Within r2SCAN, rhombohedral Sc₂TiB₄N (R-3m) is found to have a formation energy from the elements of -1.26 eV/atom.

Within r2SCAN, tetragonal MnAg₃ (P4/nmm) is found to have a B0 of 97 GPa.